1. amorphous In-Ga mixed oxide with a molar In-to-Ga ratio of 1:5, O atom (bonded to 3 Ga; 2.69 Å from the defect) at an O vacancy holding one H (charge -1; as H on metal; the missing O was bonded to 1 In and 2 Ga; nearest metals Ga at 1.4 Å, Ga at 1.6 Å, In at 2.4 Å, Ga at 2.9 Å and Ga at 3.4 Å): r2SCAN (remark: such values missed their lab check; a learned potential made the glass; metals trap two of the electrons, and in HSE06 such forms are almost never as stable as charge +1) quadrupole coupling C_Q of ¹⁷O 5.70 MHz, field-gradient asymmetry η 0.63
2. gaseous NbCl5(SMe2)⁺, doublet, in loosely held pieces, cation of: pentachloro(dimethyl sulfide)niobium: ωB97X-D3(BJ) (remark: DFT may falsely share the charge between the ion's pieces) zero-point energy 2.291 eV
3. protolytic cleavage of a ligand from RuF5 by CH3CH(CH3)OH yielding Ru(CH3CH(CH3)O)F4 and HF in the gas phase: transition-state theory with Eckart tunneling on ωB97M-V//ωB97X-D3(BJ) (remark: this method missed its lab check on rates; in ωB97M-V at 300 °C it's limited by collisions, so only an upper bound; overstated, as the saddle lies below the reactants) log10 of the reaction probability per collision (100 °C, high-pressure limit) 0.0, log10 of the reaction probability per collision (200 °C, high-pressure limit) 0.0, log10 of the reaction probability per collision (300 °C, high-pressure limit) 0.0, log10 of the reaction probability per collision (400 °C, high-pressure limit) 0.0
4. aqueous etch step in which the Si-O bond of the Al-silicate cluster Si(OH)<sub>3</sub>-OAl(OH)<sub>2</sub>(H<sub>2</sub>O) is acid-hydrolyzed with H<sub>3</sub>O⁺, 3 additional explicit water molecules, 1 M etchant, associative mechanism: r2SCAN-D4/SMD//B3LYP-D4 (remark: this method missed its lab check; includes the metal's uptake of water; the metal may hold too few waters; forms with a further bridge, which can be much lower, were left out) Gibbs energy of the product complex relative to the separated reactants (25 °C) -5.3 kJ/mol